Computed values

| compound | symmetry | method | result |
|---|---|---|---|
| Rb2Ti2O5 | C2/m | r²SCAN | energy separation ΔE to the next valence band 0.07 eV |
| Ru₄Al₁₃ | C2/m, no. 12 | r²SCAN | ratio of bulk modulus to shear modulus 1.63; speed of sound (longitudinal) 7.32 km/s; shear wave velocity 4.25 km/s; mean sound speed 4.72 km/s; Debye temperature θ_D 565 K; κ_ph,min 1.4 W m-1 K-1 |
| Sc₂CuAs | P2₁/m, no. 11 | r²SCAN | mean Bader atomic volume of scandium 11.9 Å^3; mean Bader atomic volume of copper 22.6 Å^3; mean Bader atomic volume of arsenic 26.7 Å^3 |
| ScZrCS | P6̄m2, no. 187 | r²SCAN | intensity reflection coefficient at 450 nm 45 %; intensity reflection coefficient at 550 nm 42 %; intensity reflection coefficient at 633 nm 38 %; intensity reflection coefficient at 650 nm 37 % |
| Li₆NiFe(CO₃)₂(PO₄)₂ | Pm, no. 6 | r2SCAN+U | volume per atom 10.0 Å³ per atom |
| BaCaGa₂Si₂ | P6₃/mmc, no. 194 | r²SCAN | electric field gradient (EFG) V_zz at silicon nuclei -0.96 ×10²¹ V/m²; asymmetry parameter η of the Si EFG tensor 0.00 |
| CsPa(PO₄)₂ | P3̄, no. 147 | r2SCAN shifted to the HSE06 gap | absorption threshold for vertical transitions at α = 1 μm⁻¹ 4.99 eV; calculated excess of the optical onset over the energy gap 0.47 eV; absorption threshold for vertical transitions at α = 10 μm⁻¹ 5.05 eV; coefficient of direct absorption for 589 nm light 0.00 per μm; photovoltaic efficiency limit of a 0.5 μm film from direct optical transitions 0.0 % |
| Ir2Te2BrCl | Pmm2 | r2SCAN+rVV10 | color coordinate L* 68; CIELAB a* 2; b* value 8; chroma in the CIE L*a*b* colour space 8 |
| Na6SeO6 | R-3 | r2SCAN shifted to the HSE06 gap | refractive index n (λ → ∞) 1.69; high-frequency relative permittivity 2.86; real part of the complex refractive index at 589 nm 1.73; birefringence in the long-wavelength limit 0.055; optical anisotropy Δn (589 nm) 0.063; Abbe number 22 |
| NbAs | I4₁md, no. 109 | r²SCAN | mean Bader atomic volume of niobium 15.1 Å^3; mean Bader atomic volume of arsenic 20.1 Å^3 |
| CaAuCd | Pnma, no. 62 | r²SCAN | avg. Bader charge (Ca) 1.41 e; avg. Bader charge (Au) -1.36 e; avg. Bader charge (Cd) -0.05 e |
| Ti₅GaAs₂ | I4/mcm, no. 140 | r²SCAN | avg. Bader charge (Ti) 1.02 e; avg. Bader charge (Ga) -1.49 e; avg. Bader charge (As) -1.81 e |